Calculated properties

We ran evGW0@r2SCAN on PtS4Sn in Imma (on the lattice of SnPtSe4) and found that its theoretical bandgap is 1.97 eV. When TaWGeSi3 in P4mm (-1.6% biaxial strain in the (100) plane) is calculated with r2SCAN-L, the electronic DOS in a window of about ±0.2 eV centered on the Fermi energy is 0.227 states/eV per atom. We ran r2SCAN on AgHg2ScSe4 in I-42m and found that its ΔHf is -0.69 eV/atom. We ran HSE06+D3(BJ) on Zr2Se3Te in P3m1 and found that its lowest zone-center optical phonon frequency (negative if imaginary) is 33.16 1/cm. When PdSnY2 in Amm2 is calculated with LDA, the ΔHf is -0.83 eV/atom. When MoSiTi2 in Ama2 is calculated with r2SCAN, the electronic DOS in a window of about ±0.2 eV centered on the Fermi energy is 1.119 states/eV per atom. When As4Se4I3Br in Cm is calculated with LDA, the electron effective mass is 0.20 m₀. We ran LDA on AuCu4InSn2 in Pmm2 and found that its electronic DOS in a window of about ±0.4 eV centered on the Fermi energy is 0.396 states/eV per atom. When PbGe7 in Pmm2 is calculated with EV93, the electronic DOS in a window of about ±0.2 eV centered on the Fermi energy is 0.035 states/eV per atom. We ran LDA on Sn2Bi2Te4S in Cm (remark: doubtful: the cell and its end members may not have kept one structure) and found that its E_mix (ref. Sn2Bi2Te5 and Sn2Bi2S5, both Cm) is 26.76 meV atom⁻¹. When AgCdIn2Sr2 in Cm is calculated with r2SCAN, the atomic volume is 28.4 A^3/atom. We ran HSE06 on Ru3Zr5 in P4/mmm (-2.25% uniaxial strain along [110], other dimensions held) and found that its theoretical bandgap is 0.00 eV. When HNTi in F-43m is calculated with r2SCAN, the lowest zone-center optical phonon frequency (negative if imaginary) is -75.17 1/cm. We ran LDA on antiperovskite InNSc3 in Pm-3m (-2% uniaxial strain along [111]) and found that its lowest zone-center optical phonon frequency (negative if imaginary) is 154.5 1/cm. When AlC2KO6 in R-3 is calculated with r2SCAN, the lowest zone-center optical phonon frequency (negative if imaginary) is 131.2 1/cm, the directionally averaged lattice thermal conductivity κL at 300 K is 5.507 W/m-K, the κph(300 K) perpendicular to the c axis is 7.359 W/m-K, the phonon thermal conductivity along the c-axis at 300 K is 1.802 W/m-K and the κl,avg (300 K, no isotope scattering) is 5.536 W/m-K. We ran r2SCAN on CuO in P42/mmc (-2.4% uniaxial strain along [100], other dimensions held) and found that its average nearest-neighbor distance ⟨dNN⟩ is 1.916 angstrom, its smallest first-neighbour distance of copper is 1.911 angstrom and its distance from Cu to its farthest first-shell neighbor is 1.928 angstrom.